Within r2SCAN, the (331) facet of Heusler Co$_2$FeSn is found to have a work function of 4.29 eV.
Within HSE06, Ba4Zr3O10 (I4/mmm) is found to have a formation energy of -3.33 eV/atom.
The (321) surface of Os3Ge7 (Im-3m) was studied in r2SCAN, where its work function equals 4.55 eV.
Ca$_3$Rh$_4$Ge$_4$ (#217) was studied in r2SCAN, where its bulk modulus equals 112 GPa.
The (101) facet of gamma titanium aluminide (slab: large) was studied in RPBE, where its adsorption energy of Cl by RPBE equals -1.98 eV, its adsorption energy of OH by RPBE equals -1.70 eV and its adsorption energy of Cl less that of OH by RPBE equals -0.281 eV.
Within the study of adsorption in HSE06+D4 (starting from r²SCAN's structures), the (01-15) facet of palmierite-type Ba$_3$Nb$_2$O$_8$ is found to have an adsorption energy of CO by HSE06+D4 of -0.29 eV.
Within RPBE, the (101) surface of ZrNiIr (Imma) (slab: large) is found to have an adsorption energy of H by RPBE of -0.923 eV.
Within r2SCAN, GaAl$_2$P$_3$ (#9) is found to have a density of 2.93 g/cm³, an energy above competing phases of 3 meV/atom and a cohesive energy of 4.04 eV/atom.
RbUCl$_6$ (#148) was studied in r²SCAN+rVV10, where its bulk modulus equals 15 GPa.
Within r²SCAN+rVV10, C$_4$N$_5$S$_3$ (#14) is found to have a shear modulus of 12 GPa and a Young's modulus of 30 GPa.
Mg$_2$CdSe$_3$ (#9) was studied in HSE06, where its calculated band gap equals 2.89 eV.
The (111) facet of monoclinic Na3GdBr6 (P21/c, #14) was studied in r²SCAN+rVV10, where its surface energy equals 0.31 J/m2.